Calculated properties

## Lu2ZnSe4 (space group R-3m), neutral Se vacancy, Se-rich
r²SCAN results
formation energy E_f: 3.77 eV